Calculated properties

[DFT (r2SCAN)] TiTaB3(001) in No. 63, 6.1 Å thick layer: density of electronic states g(E) within roughly 0.2 eV on either side of the Fermi level = 0.389 states/eV per atom
[SCAN+rVV10] SrCa3Mg in No. 221, substitutional europium on the strontium site, 1 of 6 replaced: density of electronic states g(E) within roughly 0.4 eV on either side of the Fermi level = 1.028 states/eV per atom, spin polarization ratio near the Fermi energy = 10.68 %, net spin magnetic moment per cell = 5.878 Bohr magnetons, maximum site-projected spin moment = 6.834 Bohr magnetons
[DFT (PBEsol)] KNa4I5 in Immm, (100) surface, 6.9 Å film: surface formation energy = 0.23 J/m2
[DFT (LDA)] Pb3SnS4 in Pmn21, neutral Pb vacancy (site 1 of 2), 32-atom cell: calculated widest DOS gap near the Fermi level E_F = 0.307 eV, calculated HOMO-LUMO gap = 0.307 eV